DFT results

crystal & case & theory & remark & energy of the transition state relative to the gas-phase reactant [eV] \\
\hline
reaction O2* → 2 O* on Si-terminated Mo3Si(110) precovered with 17.0 O per nm² & 1.35 nm² cell & optB88-vdW//rev-vdW-DF2 & the same calculation in rev-vdW-DF2 missed its lab check on clean surfaces' barriers; the layer has a lower arrangement that the search missed; the surface itself rearranges; counts from the reactant's rearranged layer; the search may have missed a lower arrangement of the layer; may include a further rebuilding of the surface; any barrier to entering the layer is left out & -2.64 \\
*SiClI3 → *SiI3 + *Cl on the Co/Si-terminated CoSi2(110) facet & - & RPBE//rev-vdW-DF2 & a lower path, on which other bonds change too, may exist & 0.65 \\
(CH3)3CNH2* → CH3C(CH2)(CH3)NH2* + H* on Ru(0001) precovered with 1.3 dmbd nm⁻² & 1.59 nm² cell, dmbd: 2,3-dimethylbutadiene & rev-vdW-DF2 & this method missed its lab check on clean surfaces' barriers; any barrier to entering the layer is left out & -0.62 \\
elementary step Ti(CH3)Cl3* → TiCl3* + CH3* over the Al termination of Al3Ti(110) in the presence of preadsorbed carbon (10.7 atoms/nm²) & 1.4 nm² cell & r2SCAN+rVV10//rev-vdW-DF2 & the same calculation in rev-vdW-DF2 missed its lab check on clean surfaces' barriers; the layer has a lower arrangement that the search missed; the surface itself rearranges; counts from the reactant's rearranged layer; the top may be too high, as its layer is in a higher form than the reactant's; may include a further rebuilding of the surface; any barrier to entering the layer is left out & -3.71 \\
bond-breaking step CH3CH(CH3)OH* → CH3CH(CH3)O* + hydrogen adatom on molybdenum (110) with a preadsorbed N(CH3)2 density of 4.5 nm⁻² & 1.12 nm² cell & rev-vdW-DF2 & this method missed its lab check on clean surfaces' barriers; the layer rearranges into a higher form than its reference, and a lower one may exist; any barrier to entering the layer is left out & 0.09 \\
reaction Si2Cl6* → 2 SiCl3* on Ni/Si-terminated NiSi(111) precovered with 1.9 acac per nm² & 1.54 nm² cell, acac: acetylacetonate & RPBE//rev-vdW-DF2 & DFT didn't follow the whole path; further bonds break past the saddle & 3.19 \\
the reaction Ir(CH2CHCH2)3* → Ir(CH2CHCH2)2(CH2CCH2)* + H* on Ir(111) precovered with 5.0 O per nm² & 1.61 nm² cell & rev-vdW-DF2 & this method missed its lab check on clean surfaces' barriers; any barrier to entering the layer is left out & -0.93 \\
reaction Mo((CH3)3CN)2(N(CH3)2)2* → Mo((CH3)3CN)(N(CH3)2)2* + (CH3)3CN* on Si-terminated tetragonal MoSi2(112) precovered with 19.4 Mo per nm² & 1.65 nm² cell & rev-vdW-DF2 & this method missed its lab check on clean surfaces' barriers; only an estimate, as no saddle converged & -5.77 \\